Computed values

amorphous InGaZnO_x (In/Ga/Zn molar ratio 4/1/1), In atom (bonded to 6 O at 2.08 to 2.35 Å), pristine, quenched model 5
functional: HSE06 on r2SCAN geometries
remark: such values missed their lab check, which had only other elements; a learned potential made the glass
C_Q(¹¹⁵In): 142 MHz

amorphous In-Ga oxide (In:Ga = 3:1), In atom (bonded to 5 O; 2.52 Å from the defect) at interstitial H (charge -1; as a hydroxyl; nearest metals In at 2.5 Å, In at 2.5 Å, In at 2.8 Å, In at 3.0 Å and In at 3.3 Å)
functional: HSE06 on r2SCAN geometries
remark: such values missed their lab check, which had only other elements; a learned potential made the glass; it may ionize in a larger cell; metals trap two of the electrons, and in HSE06 such forms are almost never as stable as charge +1; includes a lasting rearrangement of the glass
C_Q(¹¹⁵In): 189 MHz

indium zinc oxide (amorphous, 5 In per 1 Zn), In atom (bonded to 6 O; 2.61 Å from the defect) (the lower in coupling of 2 such) at interstitial H (charge -1; as a hydroxyl; nearest metals Zn at 2.5 Å, In at 2.6 Å, In at 2.6 Å, In at 2.7 Å and In at 3.1 Å)
functional: LAK on r2SCAN geometries
remark: such values missed their lab check, which had only other elements; a learned potential made the glass; it may ionize in a larger cell; metals trap two of the electrons, and in HSE06 such forms are almost never as stable as charge +1; includes a lasting rearrangement of the glass
C_Q(¹¹⁵In): -311 MHz

amorphous InGaZnO_x (In/Ga/Zn molar ratio 1/2/1), In atom (with a share of the trapped electrons; neighbours O at 2.12, 2.15, 2.18 and 2.44 Å; nearest metal In at 2.84 Å; 4.49 Å from the defect) at interstitial H (charge -1; as a hydroxyl; nearest metals Ga at 2.3 Å, Ga at 2.3 Å, Zn at 2.8 Å, Zn at 3.0 Å and In at 3.0 Å)
functional: HSE06 on r2SCAN geometries
remark: such values missed their lab check, which had only other elements; a learned potential made the glass; metals trap two of the electrons, and in HSE06 such forms are almost never as stable as charge +1; includes a lasting rearrangement of the glass
C_Q(¹¹⁵In): 416 MHz
asymmetry parameter η of the electric field gradient tensor: 0.08

indium gallium oxide (amorphous, 1 In per 1 Ga), In atom (neighbours O at 2.13, 2.15, 2.16, 2.17, 2.19 and 2.31 Å; nearest metal Ga at 2.95 Å; 2.83 Å from the defect) at interstitial H (charge +1; as a hydroxyl; nearest metals Ga at 2.5 Å, In at 2.6 Å, Ga at 2.6 Å, Ga at 2.7 Å and In at 2.8 Å)
functional: LAK on r2SCAN geometries
remark: such values missed their lab check, which had only other elements; a learned potential made the glass; includes a lasting rearrangement of the glass
C_Q(¹¹⁵In): -159 MHz
asymmetry parameter η of the electric field gradient tensor: 0.36

amorphous InGaZnO_x (In/Ga/Zn molar ratio 2/1/3), In atom (bonded to 6 O at 2.05 to 2.48 Å), pristine, quenched model 7
functional: HSE06 on r2SCAN geometries
remark: such values missed their lab check, which had only other elements; a learned potential made the glass
C_Q(¹¹⁵In): -371 MHz

amorphous InGaZnO_x (In/Ga/Zn molar ratio 5/1/3), In atom (bonded to 6 O; 3.32 Å from the defect) at interstitial H (charge -1; as H on metal; nearest metals Zn at 1.7 Å, In at 1.9 Å, Zn at 2.6 Å, In at 3.2 Å and In at 3.3 Å)
functional: HSE06 on r2SCAN geometries
remark: such values missed their lab check, which had only other elements; a learned potential made the glass; usually not the lowest form at this charge; includes a lasting rearrangement of the glass
C_Q(¹¹⁵In): -152 MHz

amorphous In-Ga-Zn oxide (In:Ga:Zn = 10:1:1), In atom (bonded to 5 O at 2.06 to 2.30 Å), defect-free, quenched sample 6
functional: r2SCAN
remark: such values missed their lab check, which had only other elements; a learned potential made the glass
C_Q(¹¹⁵In): -190 MHz
asymmetry parameter η of the electric field gradient tensor: 0.36

indium zinc oxide (amorphous, 2 In per 1 Zn), In atom (bonded to 4 O and 1 H; to 5 O without the defect; 1.85 Å from the defect) at interstitial H (charge -1; as H on metal; nearest metals Zn at 1.7 Å, In at 1.9 Å, Zn at 2.8 Å, Zn at 3.0 Å and Zn at 3.4 Å)
functional: LAK on r2SCAN geometries
remark: such values missed their lab check, which had only other elements; a learned potential made the glass; usually not the lowest form at this charge; includes a lasting rearrangement of the glass
C_Q(¹¹⁵In): 197 MHz

amorphous In-Zn oxide (In:Zn = 1:2), In atom (bonded to 4 O; to 5 O without the defect; 3.53 Å from the defect) at interstitial H (charge +1; as a hydroxyl; nearest metals Zn at 2.3 Å, In at 2.5 Å, In at 2.6 Å, In at 2.8 Å and In at 2.9 Å)
functional: LAK on r2SCAN geometries
remark: such values missed their lab check, which had only other elements; a learned potential made the glass
C_Q(¹¹⁵In): -153 MHz

amorphous InGaZnO4 of low density (4.75 g/cm³), In atom (bonded to 5 O; 3.36 Å from the defect) at an O vacancy (charge +2; the missing O was bonded to 2 Ga and 2 Zn; nearest metals Ga at 1.7 Å, Zn at 2.1 Å, Ga at 2.5 Å, Zn at 2.7 Å and Ga at 3.1 Å)
functional: HSE06 on r2SCAN geometries
remark: such values missed their lab check, which had only other elements; a learned potential made the glass; includes a lasting rearrangement of the glass
C_Q(¹¹⁵In): -442 MHz

amorphous In-Ga oxide (In:Ga = 2:1), In atom (bonded to 6 O at 2.07 to 2.35 Å), defect-free, quenched sample 4
functional: r2SCAN
remark: such values missed their lab check, which had only other elements; a learned potential made the glass
C_Q(¹¹⁵In): 228 MHz
asymmetry parameter η of the electric field gradient tensor: 0.42

indium zinc oxide (amorphous, 1 In per 1 Zn), In atom (bonded to 4 O; 3.82 Å from the defect) at an O vacancy holding one H (charge +1; as H on metal; the missing O was bonded to 3 In and 1 Zn; nearest metals Zn at 1.8 Å, In at 2.2 Å, In at 2.3 Å, In at 2.8 Å and In at 2.9 Å)
functional: LAK on r2SCAN geometries
remark: such values missed their lab check, which had only other elements; a learned potential made the glass
C_Q(¹¹⁵In): 270 MHz

amorphous InGaZnO_x (In/Ga/Zn molar ratio 1/4/1), In atom (bonded to 5 O; 2.68 Å from the defect) at interstitial H (charge +1; as a hydroxyl; nearest metals Zn at 2.4 Å, In at 2.7 Å, In at 2.8 Å, Zn at 2.9 Å and Ga at 3.2 Å)
functional: r2SCAN
remark: such values missed their lab check, which had only other elements; a learned potential made the glass
C_Q(¹¹⁵In): 278 MHz
asymmetry parameter η of the electric field gradient tensor: 0.73

amorphous InGaZnO_x (In/Ga/Zn molar ratio 2/1/1), In atom (bonded to 6 O at 2.10 to 2.32 Å), pristine, quenched model 8
functional: r2SCAN
remark: such values missed their lab check, which had only other elements; a learned potential made the glass
C_Q(¹¹⁵In): 53 MHz
asymmetry parameter η of the electric field gradient tensor: 0.48

amorphous InGaZnO_x (In/Ga/Zn molar ratio 2/3/1), In atom (bonded to 5 O at 2.06 to 2.32 Å), pristine, quenched model 8
functional: HSE06 on r2SCAN geometries
remark: such values missed their lab check, which had only other elements; a learned potential made the glass; the sign means little, as η is near 1
C_Q(¹¹⁵In): 189 MHz

amorphous InGaZnO_x (In/Ga/Zn molar ratio 2/1/2), In atom (bonded to 5 O at 2.06 to 2.23 Å), pristine, quenched model 6
functional: HSE06 on r2SCAN geometries
remark: such values missed their lab check, which had only other elements; a learned potential made the glass
C_Q(¹¹⁵In): -267 MHz

amorphous InGaZnO_x (In/Ga/Zn molar ratio 3/2/1), In atom (bonded to 5 O at 2.08 to 2.20 Å), pristine, quenched model 3
functional: HSE06 on r2SCAN geometries
remark: such values missed their lab check, which had only other elements; a learned potential made the glass
C_Q(¹¹⁵In): 234 MHz

indium zinc oxide (amorphous, 1 In per 3 Zn), In atom (bonded to 5 O; to 6 O without the defect; 2.75 Å from the defect) at two interstitial H from a split H2 (charge 0; as one H on metal and a hydroxyl; the metals nearest to either H are Zn at 1.6 Å, Zn at 1.7 Å, Zn at 2.5 Å, Zn at 2.5 Å and In at 2.7 Å)
functional: HSE06 on r2SCAN geometries
remark: such values missed their lab check, which had only other elements; a learned potential made the glass; includes a lasting rearrangement of the glass
C_Q(¹¹⁵In): 243 MHz

amorphous form of In₂O₃, In atom (bonded to 7 O; to 6 O without the defect; 2.87 Å from the defect) at interstitial H (charge -1; as a hydroxyl; nearest metals In at 2.5 Å, In at 2.7 Å, In at 2.9 Å, In at 2.9 Å and In at 3.1 Å)
functional: LAK on r2SCAN geometries
remark: such values missed their lab check, which had only other elements; a learned potential made the glass; the structure isn't a minimum in HSE06; it may ionize in a larger cell; metals trap two of the electrons, and in HSE06 such forms are almost never as stable as charge +1
C_Q(¹¹⁵In): -193 MHz

amorphous InGaZnO_x (In/Ga/Zn molar ratio 3/1/1), In atom (bonded to 6 O; 2.63 Å from the defect) at an O vacancy holding two H (charge +2; as one H on metal and a hydroxyl; the missing O was bonded to 1 In and 2 Ga; nearest metals Ga at 1.9 Å, Ga at 2.2 Å, In at 2.8 Å, In at 3.4 Å and In at 3.5 Å)
functional: LAK on r2SCAN geometries
remark: such values missed their lab check, which had only other elements; a learned potential made the glass
C_Q(¹¹⁵In): -233 MHz

indium gallium oxide (amorphous, 1 In per 2 Ga), In atom (bonded to 6 O; to 7 O without the defect; 2.32 Å from the defect) at an O vacancy (charge 0; the missing O was bonded to 3 In and 1 Ga; nearest metals In at 1.7 Å, Ga at 2.1 Å, In at 2.3 Å, In at 2.4 Å and Ga at 3.0 Å)
functional: HSE06 on r2SCAN geometries
remark: such values missed their lab check, which had only other elements; a learned potential made the glass
C_Q(¹¹⁵In): 128 MHz

amorphous InGaZnO_x (In/Ga/Zn molar ratio 1/3/6), In atom (bonded to 5 O; 3.49 Å from the defect) at interstitial H (charge -1; as H on metal; nearest metals Zn at 1.7 Å, Zn at 1.7 Å, Ga at 2.9 Å, Zn at 3.1 Å and Ga at 3.4 Å)
functional: LAK on r2SCAN geometries
remark: such values missed their lab check, which had only other elements; a learned potential made the glass; usually not the lowest form at this charge
C_Q(¹¹⁵In): -152 MHz

amorphous InGaZnO_x (In/Ga/Zn molar ratio 1/1/2), In atom (bonded to 5 O at 2.10 to 2.16 Å), pristine, quenched model 7
functional: HSE06 on r2SCAN geometries
remark: such values missed their lab check, which had only other elements; a learned potential made the glass
C_Q(¹¹⁵In): 208 MHz